{"compound": "Bi2InSe4", "space_group": "R-3m", "method": "r2SCAN+rVV10", "density of states at the Fermi level [per eV per atom]": 0.85}